Calculated properties

According to r2SCAN, the R3m phase of InGaZnO4 with tungsten impurities occupying 6.25% of the zinc lattice sites (7.7×10²⁰ per cm³) (Ga and Zn each in their own layers, supercell of neutral dopants, lattice constants from undoped r2SCAN, 3m dopant site, SOC not included) (remark: not checked against measurements) has a second-lowest minority-spin W d conduction-band level, mean energy above the VBM of 5.00 eV, an E_min − E_VBM of the second-lowest minority-spin W d level in the conduction band of 4.92 eV, a highest energy of the second-lowest minority-spin tungsten d level in the conduction band above the valence-band top of 5.11 eV, a filling of the second-lowest minority-spin W d level in the conduction band of 0.0 % and a tungsten fraction of the second-lowest minority-spin W d-derived level in the conduction band of 50 %.

At the rev-vdW-DF2 on r²SCAN+rVV10 geometries level, one Ar atom in vitreous TiSi2O6 (remark: not checked against measurements; a learned potential made the glass; in some cells counted from a lower form of the glass) shows an energy of solution at the energetically preferred site (w.r.t. the free gas, negative means bound, median of 5 model cells) of -0.22 eV.

According to r2SCAN, ZrAl3 (space group I4/mmm) (D023 structure, in shear on (010) along [100], other stresses relaxed) has a stored elastic energy under 1.4% shear deformation of 1.2 meV per atom, a stored elastic energy under 3.5% shear deformation of 7.3 meV per atom, a stored elastic energy under 7% shear deformation of 28.9 meV per atom, a stored elastic energy under 10.5% shear deformation of 63.5 meV per atom, a stored elastic energy under 14% shear deformation of 109.2 meV per atom and a stored elastic energy under 17.5% shear deformation of 163.7 meV per atom.

According to LAK on r²SCAN geometries, a Ga atom (bonded to 5 O; 3.46 Å from the defect) at an O vacancy (charge +2; the missing O was bonded to 1 In, 1 Ga and 2 Zn; nearest metals Zn at 1.9 Å, Ga at 2.2 Å, In at 2.6 Å, Zn at 2.7 Å and Zn at 3.0 Å) in underdense amorphous InGaZnO4 of density 4.75 g/cm³ (remark: such values missed their lab check; a learned potential made the glass; includes a lasting rearrangement of the glass) has a ⁷¹Ga quadrupolar coupling constant C_Q of -20.6 MHz.